Simulation summary

* NbRhPb (F-43m): SevenNet-l3i5+D3(BJ) (machine-learned potential) ΔHf -0.01 eV per atom
* Sr2YAuO6 (Fm-3m, No. 225): r2SCAN ΔHf -2.27 eV per atom
* SrMg2ZnGa (I4mm, No. 107): SOGGA11 ΔHf -0.32 eV per atom
* MgCaZn3Te5 (Imm2): SevenNet-l3i5 (machine-learned potential) ΔHf -0.73 eV per atom